Simulation summary

With transition-state theory on HSE06-D3(BJ)//r2SCAN+rVV10, we obtain for the reaction (O)2GaMe* + H2O → (O)2Ga(OH)* + CH4 (co-reactant's ligand exchange; following O-H* + GaMe3 → O-GaMe2* + CH4 and then O-H* + O-GaMe2* → (O)2GaMe* + CH4; the grafted Ga is bonded to two O of the surface) on a-SiO2 (4.1 OH/nm²) (cell area 1.45 nm²) (remark: r2SCAN+rVV10 missed its lab check on barriers; one patch of a glass that a learned potential made) a log10 of the rate of crossing the barrier in s⁻¹ (from the gas at 1 Torr, per free site, 200 °C) of -5.2, a log10 of the rate of crossing the barrier in s⁻¹ (from the gas at 1 Torr, per free site, 300 °C) of -3.9, a log10 of the rate of crossing the barrier in s⁻¹ (from the gas at 1 Torr, per free site, 400 °C) of -2.9, a log10 of the rate constant of crossing the barrier in s⁻¹ (from the adsorbed state, 100 °C) of -8.9, a log10 of the rate constant of crossing the barrier in s⁻¹ (from the adsorbed state, 200 °C) of -4.3 and a log10 of the rate constant of crossing the barrier in s⁻¹ (from the adsorbed state, 300 °C) of -1.3.
Calculations on the reaction Ge-H* + AlCl3 → Ge-Cl* + AlHCl2 (ligand's swap with surface hydrogen) on Ge(100)-2×1 with both atoms of every dimer capped by a single H (1.28 nm² supercell) with transition-state theory on RPBE//r2SCAN+rVV10 (remark: not checked against measurements) yield a log10 of the rate of crossing the barrier in s⁻¹ (from the gas at 1 Torr, per free site, 100 °C) of -9.3, a log10 of the rate of crossing the barrier in s⁻¹ (from the gas at 1 Torr, per free site, 200 °C) of -7.0, a log10 of the rate of crossing the barrier in s⁻¹ (from the gas at 1 Torr, per free site, 300 °C) of -5.5 and a log10 of the rate of crossing the barrier in s⁻¹ (from the gas at 1 Torr, per free site, 400 °C) of -4.5.
With transition-state theory on HSE06-D3(BJ)//r2SCAN+rVV10, we obtain for the reaction Al(CH3)3(g) → Al(CH3)2* + CH3* (dissociative adsorption; Al(CH3)2 goes to the Sb atom and CH3 to the In atom) at two bonded surface atoms (bare In and bare Sb) on clean InSb(110) surface (1.80 nm² supercell) (remark: r2SCAN+rVV10 missed its lab check on barriers) a log10 of the rate of crossing the barrier in s⁻¹ (from the gas at 1 Torr, per free site, 300 °C) of 4.3, a log10 of the rate of crossing the barrier in s⁻¹ (from the gas at 1 Torr, per free site, 400 °C) of 3.7, a log10 of the rate of crossing the barrier in s⁻¹ (from the gas at 1 Torr, per free site, 500 °C) of 3.3, a log10 of the rate constant of crossing the barrier in s⁻¹ (from the adsorbed state, 300 °C) of 9.4, a log10 of the rate constant of crossing the barrier in s⁻¹ (from the adsorbed state, 400 °C) of 9.9 and a log10 of the rate constant of crossing the barrier in s⁻¹ (from the adsorbed state, 500 °C) of 10.3.
With transition-state theory on HSE06-D3(BJ)//r2SCAN+rVV10 with a ωB97M-V cluster correction, we obtain for the etch step (*N)2(*NH)GeF + HCl(g) → (*N)2GeClF···*NH2 (HCl adding across the Ge-N back bond (to *NH); Ge in place of the reacting Si atom) on (0001) face of beta-Si3N4 carrying 6.0 NH2 and 6.0 NH groups per square nanometer (cell area 1.50 nm²) (remark: r2SCAN+rVV10 missed its lab check on barriers; a higher saddle may lie on the way) a log10 of the rate of crossing the barrier in s⁻¹ (from the gas at 1 Torr, per free site, 250 °C) of -1.3 and a log10 of the rate of crossing the barrier in s⁻¹ (from the gas at 1 Torr, per free site, 600 °C) of 0.3.
Calculations on the etch step CF3I(g) → CF3 (on 1 Si) + I (on 1 Si) (CF3I breaking its C-I bond) on Si(111)-(2×2) adatom and rest-atom structure, clean (1.54 nm² supercell) with transition-state theory on rev-vdW-DF2//r2SCAN+rVV10 (remark: not checked against measurements) yield a log10 of the rate of crossing the barrier in s⁻¹ (from the gas at 1 Torr, per free site, 250 °C) of 4.1, a log10 of the rate of crossing the barrier in s⁻¹ (from the gas at 1 Torr, per free site, 600 °C) of 3.4, a log10 of the rate constant of crossing the barrier in s⁻¹ (from the adsorbed state, 25 °C) of 8.3, a log10 of the rate constant of crossing the barrier in s⁻¹ (from the adsorbed state, 250 °C) of 10.2 and a log10 of the rate constant of crossing the barrier in s⁻¹ (from the adsorbed state, 600 °C) of 11.2.
With transition-state theory on r2SCAN+rVV10, we obtain for the reaction O-Ta(NtBu)(NEt2)2* + H2O → O-Ta(NtBu)(NEt2)(OH)* + HNEt2 (co-reactant's ligand exchange; following O-H* + Ta(NtBu)(NEt2)3 → O-Ta(NtBu)(NEt2)2* + HNEt2; the grafted Ta is bonded to two O of the surface) on hydroxylated m-HfO2(-111) with 2.3 terminal and 2.3 bridging OH groups per nm² (1.31 nm² supercell) (remark: this method missed its lab check on barriers; a higher saddle may lie on the way; the barrier may be largely the molecule's release from another site) a log10 of the rate of crossing the barrier in s⁻¹ (from the gas at 1 Torr, per free site, 300 °C) of 3.4, a log10 of the rate of crossing the barrier in s⁻¹ (from the gas at 1 Torr, per free site, 400 °C) of 3.2, a log10 of the rate constant of crossing the barrier in s⁻¹ (from the adsorbed state, 100 °C) of -0.5, a log10 of the rate constant of crossing the barrier in s⁻¹ (from the adsorbed state, 200 °C) of 2.3, a log10 of the rate constant of crossing the barrier in s⁻¹ (from the adsorbed state, 300 °C) of 4.1 and a log10 of the rate constant of crossing the barrier in s⁻¹ (from the adsorbed state, 400 °C) of 5.4.
Calculations on the reaction SiH2Cl2 → SiH2Cl* + Cl* (dissociative adsorption) on bare Cu(100) surface (1.01 nm² supercell) with transition-state theory on RPBE//r2SCAN+rVV10 (remark: r2SCAN+rVV10 missed its lab check on barriers) yield a log10 of the rate of crossing the barrier in s⁻¹ (from the gas at 1 Torr, per free site, 300 °C) of -4.4 and a log10 of the rate of crossing the barrier in s⁻¹ (from the gas at 1 Torr, per free site, 400 °C) of -3.5.
Calculations on the reaction H2O(g) → OH* + H* (dissociative adsorption; OH goes to the Ga atom and H to the As atom) at two bonded surface atoms (bare Ga and bare As) on clean (111)A surface of GaAs with 2×2 reconstruction (1.66 nm² supercell) with transition-state theory on r2SCAN+rVV10 (remark: this method missed its lab check on barriers) yield a log10 of the rate of crossing the barrier in s⁻¹ (from the gas at 1 Torr, per free site, 400 °C) of -2.3, a log10 of the rate of crossing the barrier in s⁻¹ (from the gas at 1 Torr, per free site, 550 °C) of -1.4, a log10 of the rate of crossing the barrier in s⁻¹ (from the gas at 1 Torr, per free site, 700 °C) of -0.7, a log10 of the rate constant of crossing the barrier in s⁻¹ (from the adsorbed state, 400 °C) of 3.8, a log10 of the rate constant of crossing the barrier in s⁻¹ (from the adsorbed state, 550 °C) of 5.3 and a log10 of the rate constant of crossing the barrier in s⁻¹ (from the adsorbed state, 700 °C) of 6.3.
Calculations on the reaction PH3(g) + CH3* → PH2* + CH4(g) (exchange with a surface group; the molecule's H atom bonds to the surface group's C atom, and the rest of the molecule stays on the surface) at a surface In atom at the trench's edge on otherwise clean InAs(001) with the β2(2×4) reconstruction (neighbouring As site occupied by H, cell area 2.96 nm²) with transition-state theory on rev-vdW-DF2//r2SCAN+rVV10 (remark: not checked against measurements) yield a log10 of the rate of crossing the barrier in s⁻¹ (from the gas at 1 Torr, per free site, 400 °C) of -2.6, a log10 of the rate of crossing the barrier in s⁻¹ (from the gas at 1 Torr, per free site, 550 °C) of -1.7, a log10 of the rate of crossing the barrier in s⁻¹ (from the gas at 1 Torr, per free site, 700 °C) of -1.1, a log10 of the rate constant of crossing the barrier in s⁻¹ (from the adsorbed state, 400 °C) of 4.3, a log10 of the rate constant of crossing the barrier in s⁻¹ (from the adsorbed state, 550 °C) of 5.8 and a log10 of the rate constant of crossing the barrier in s⁻¹ (from the adsorbed state, 700 °C) of 6.7.
Calculations on the reaction O-Ta(NMe2)4* + H2O → O-Ta(NMe2)3(OH)* + HNMe2 (co-reactant's ligand exchange; following O-H* + Ta(NMe2)5 → O-Ta(NMe2)4* + HNMe2; the grafted Ta is bonded to one O of the surface) on hydroxylated α-Al2O3(0001), with 15.3 bridging OH per nm² (1.37 nm² cell) with transition-state theory on RPBE//r2SCAN+rVV10 (remark: r2SCAN+rVV10 missed its lab check on barriers; a higher saddle may lie on the way) yield a log10 of the rate of crossing the barrier in s⁻¹ (from the gas at 1 Torr, per free site, 100 °C) of -6.0, a log10 of the rate of crossing the barrier in s⁻¹ (from the gas at 1 Torr, per free site, 200 °C) of -4.5, a log10 of the rate of crossing the barrier in s⁻¹ (from the gas at 1 Torr, per free site, 300 °C) of -3.4 and a log10 of the rate of crossing the barrier in s⁻¹ (from the gas at 1 Torr, per free site, 400 °C) of -2.7.